DFT results

## wurtzite gallium(III) nitride, Fe incorporated on the Ga sublattice paired with In incorporated on the Ga sublattice, charge +1, spin 2, about Cs symmetry, nucleus: Ga with 4 N at 1.93 to 1.96 Å, 3.24 Å from the atom with the most spin, mean of 2 alike
r2SCAN on HSE06 geometries results
quadrupole coupling eQVzz/h of ⁶⁹Ga: 10.5 MHz
net spin on the atom (in its Voronoi cell): 0.015 electrons